Computed values

r²SCAN+rVV10 gives Co_3 on clean bixbyite In$_2$O$_3$(111) (most stable structure found, including reactions with the surface) (remark: this method missed its lab check; it reacts with the surface, and a lower structure may well be missing; its magnetic state differs between methods; the reference is hcp Co, though this method puts fcc lower) an E$_f$/atom, referenced to the bulk metal of 1.27 eV.
RPBE gives a 5-atom Au cluster on TiN(111) terminated by a complete F layer at the positions of the next N layer (most stable cluster geometry obtained, surface reaction not included) (remark: the same calculation in r2SCAN+rVV10 missed its lab check; a larger cell may hold a lower, longer shape; the program warned about an electronic state; a cluster changed between flat and heaped in this method; the heaped form may be barely stable, or a saddle; an idealized termination) an E$_f$/atom, referenced to the bulk metal of 1.00 eV and an E$_b$/n relative to isolated gas-phase atoms (positive = bound) of 1.46 eV.
PBEsol gives a cluster of 5 Ti atoms on the bare GaN(10$\bar{1}$0) surface (most stable cluster geometry obtained, surface reaction not included) (remark: the same calculation in r2SCAN+rVV10 missed its lab check; rests on an intact structure that is metastable against reacting with the surface) an E$_f$/atom, referenced to the bulk metal of 0.78 eV and an E$_b$/n relative to isolated gas-phase atoms (positive = bound) of 5.04 eV.
RPBE gives a 3-atom Pd cluster on bare TiC(100) (lowest form found, unreacted with the surface) (remark: the same calculation in r2SCAN+rVV10 missed its lab check; this method wrongly makes the bulk metal magnetic) an E$_f$/atom, referenced to the bulk metal of 0.32 eV.
r²SCAN+rVV10 predicts that a 3-atom Pd cluster on bare InP(110) (lowest form found, including any reaction with the surface) (remark: this method missed its lab check; it reacts with the surface, and a lower structure may well be missing; this method wrongly makes the bulk metal magnetic) has an E$_f$/atom, referenced to the bulk metal of 0.31 eV.
r²SCAN+rVV10 predicts that a 4-atom Co cluster on bare wurtzite ZnO(10-10) (lowest form found, unreacted with the surface) (remark: this method missed its lab check; rests on an intact structure that is metastable against reacting with the surface; the flat form isn't level; the reference is hcp Co, though this method puts fcc lower) has an E$_f$/atom, referenced to the bulk metal of 1.72 eV.
r²SCAN+rVV10 gives 2-atom Pd nucleus on a Pt(111) substrate (most stable cluster geometry obtained, surface reaction not included) (remark: this method missed its lab check; the program warned about an electronic state; this method wrongly makes the bulk metal magnetic) an E$_f$/atom, referenced to the bulk metal of 0.59 eV.
rev-vdW-DF2 gives a cluster of 4 W atoms on the clean rutile TiO$_2$(110) surface (most stable cluster geometry obtained, surface reaction not included) (remark: the same calculation in r2SCAN+rVV10 missed its lab check; depends on the slab's thickness) an E$_f$/atom, referenced to the bulk metal of 2.65 eV and an E$_b$/n relative to isolated gas-phase atoms (positive = bound) of 6.08 eV.
PBEsol predicts that tantalum cluster (n = 6) on a monolayer MoTe$_2$ support (most stable cluster geometry obtained, surface reaction not included) (remark: the same calculation in r2SCAN+rVV10 missed its lab check; the program warned about an electronic state) has an E$_f$/atom, referenced to the bulk metal of 2.71 eV, an E$_b$/n relative to isolated gas-phase atoms (positive = bound) of 6.22 eV and a ΔE of fission into supported clusters of size 4 and 2 of 6.20 eV.
r²SCAN+rVV10 gives a supported Au_3 cluster on 1L SnS$_2$ (1T polytype) (most stable cluster geometry obtained, surface reaction not included) (remark: this method missed its lab check; a much lower form may have been missed; the flat form may be barely stable, or a saddle) an E$_f$/atom, referenced to the bulk metal of 1.46 eV and an E$_b$/n relative to isolated gas-phase atoms (positive = bound) of 2.36 eV.
r²SCAN+rVV10 predicts that a 4-atom Al cluster on clean TiSi$_2$(001) in the C54 structure (most stable cluster geometry obtained, surface reaction not included) (remark: this method missed its lab check; the thin slab distorts; the surface is metastable, as it has a lower form) has an E$_f$/atom, referenced to the bulk metal of -0.04 eV, an E$_b$/n relative to isolated gas-phase atoms (positive = bound) of 3.78 eV and a ΔE of fission into supported clusters of size 2 and 2 of 0.37 eV.
RPBE gives a 6-atom Pd nanocluster on W(110) with O occupying threefold hollows in a (2×1) superstructure at 50% of a monolayer (most stable cluster geometry obtained, surface reaction not included) (remark: the same calculation in r2SCAN+rVV10 missed its lab check; a larger cell may hold a lower, longer shape; this method wrongly makes the bulk metal magnetic; the flat form isn't level) an E$_f$/atom, referenced to the bulk metal of 0.30 eV.